Computed values

Compound	Symmetry	experiment	Functional	Result
Ba3ThSnS7	P6_3, #173	-	r2SCAN	total magnetic moment per atom 0.00 μ_B/atom
NaBiTi2O6	P4mm	Na0.5Bi0.5TiO3 (alloy, R3c): optical gap 3.03 eV (ceramic, direct-gap Tauc plot, UV-visible Tauc plot)	HSE06	theoretical direct band gap 4.16 eV
Ti3CO2	C2/m, #12	-	PBE	formation energy from the elements -1.98 eV per atom
Ba2AlRuO6	Fm-3m, #225	-	r2SCAN	density ρ 6.73 g/cm³; decomposition energy ΔEd (compound minus competing phases) 9 meV/atom